Computed values

DFT (r2SCAN) run on amorphous Ga2O3, O atom (bonded to 3 Ga; 2.92 Å from the defect) at an O vacancy (charge 0; the missing O was bonded to 3 Ga; nearest metals Ga at 1.2 Å, Ga at 1.9 Å, Ga at 2.5 Å, Ga at 3.3 Å and Ga at 3.4 Å) (remark: not checked against measurements; a learned potential made the glass; includes a lasting rearrangement of the glass; with the core hole its sign may differ) finished: initial-state O 1s core-level shift (CLS) from the mean O binding energy in the defect-free film = 0.05 eV, initial-state O 1s core-level shift (CLS) from the same atom's binding energy in the pristine structure = -0.03 eV
r²SCAN+rVV10 run on Cl-covered Al(110) at a coverage of 8.9 Cl atoms/nm², starting from the clean surface, reaction Cl(g) → Cl(surface), cell area 0.90 nm² (remark: this method missed its lab check; a rebuilt layer, which a real surface needn't reach) finished: average reaction energy from zero to this coverage = -3.78 eV
HSE06 ΔSCF on r²SCAN+rVV10 geometries run on α-cristobalite SiO2(101) with 4.9 single silanols per nm², Y atom (in Cl3H2HfO2Y; bonded to 2 O, and to 4 O of the surface) of the adsorbed product of the step Y-O-H* + HfCl4 → Y-O-HfCl3* + HCl (earlier: YCp3 binds at O-H and loses Cp as CpH, then H2O replaces the grafted group's Cp with OH, releasing CpH (twice)), coverage 0.61 per nm² (remark: not checked against measurements; one OH had gained or lost an atom beforehand, which the equation doesn't show; the product may have lower forms; less sure for a transition metal in a compound) finished: core-level Y 3d5/2 binding-energy shift (relative to Y bonded to 15 C in gaseous YCp3) = 1.04 eV
DFT (r2SCAN) run on wz-GaN with a cation-site Sc concentration of 50%, -1% biaxially strained (0001) film, disorder represented by a single Ga24Sc24N48 SQS, concerted polarization flip through the flat-layered hexagonal structure (remark: the same calculation in r2SCAN+rVV10 missed its lab check; real films switch at far lower fields) finished: theoretical intrinsic coercivity from the steepest slope of the polarization-reversal path, forward = 19.8 MV/cm, backward intrinsic coercive field (maximum-slope estimate from the switching path) = 19.6 MV/cm